Simulation summary

formula, space group, case, method, mean density of states in a window of roughly ±0.2 eV centred on E_F [states/eV per atom], average Fermi velocity [10⁵ m/s]
SnZnTe2, R-3m, at 3 GPa, GGA-PBEsol, 0.323, 8.537